First-principles data

BiSbSe2Te, sheet by HSE06 -> IP 5.86 eV
AlB3N4 [Imm2], at 4 GPa by PBE+D3(BJ) -> calculated minimum direct band gap 2.531 eV
SnGe4C [P3m1] by PBE -> Debye temperature from elastic constants 293.3 K
TiMoN2 [P3m1], -3% biaxial strain in the (0001) plane, other dimensions held by PET-OMat-S (machine-learned potential) -> strain-induced change in total energy 41.25 meV atom⁻¹, average in-plane stress (tensile positive) -23.93 GPa
TlMnTaO4 [P4322] by r2SCAN -> max. atomic spin moment ms 4.550 μ_B
yttrium cadmium zirconium oxide (Y2CdZrO6) [P21/c], ε_[100] = +3%, uniaxial by PBE -> strain-induced change in total energy 1.175 meV atom⁻¹, uniaxial stress (+ tensile, − compressive) 1.068 GPa
BaAlGaO3F2 [P-62c] by revPBE -> calculated electronic band gap 4.33 eV
Sc2TiGeO7 [Cmc21] by PBEsol (remark: doubtful: it includes the strain energy of another functional's geometry) -> heat of formation -2.81 eV/atom
ruthenium tungsten oxide (RuWO5) [Amm2], (010)-plane biaxial strain: +2.25% by PBE -> calculated electronic band gap 0.00 eV
TiHfCN [R3m], +3.6% strain along [0001], no Poisson relaxation by PBE -> average nearest-neighbour interatomic distance 2.234 Å, shortest bond length from Ti to its first coordination sphere 2.198 Å, longest center-to-vertex distance in the Ti coordination polyhedron 2.256 Å
TaNbC [P3m1], -3% biaxial strain in the (11-20) plane by PBEsol -> unit cell dimension a 3.049 Å, unit cell dimension c 4.786 Å, theoretical density 12.02 g/cm3, average nearest-neighbour interatomic distance 2.122 Å, shortest bond length from Ta to its first coordination sphere 2.120 Å, longest center-to-vertex distance in the Ta coordination polyhedron 2.174 Å
sodium lithium niobium sulfide (NaLiNb2S6) [R32] by vdW-DF-C09 (remark: doubtful: it includes the strain energy of another functional's geometry) -> heat of formation -1.12 eV/atom
indium gallium aluminum arsenide (InGa2AlAs4) [Pm], ε_[010] = +2.4%, uniaxial by SCAN -> calculated electronic band gap 0.70 eV
molybdenum selenide (MoSe2), two-dimensional (2D) nanosheet, biaxial in-plane strain ε = +2.25% by HSE06@PBE -> calculated minimum direct band gap 1.636 eV
ScGeSbTe4 [Cmme] by PBE -> total-energy difference E − E(ordered I-4m2) 14.69 meV atom⁻¹
BeZn2S2Te [Imm2] by PBE (remark: without LO-TO splitting) -> maximum zone-center phonon frequency (no LO-TO splitting) 504 cm^-1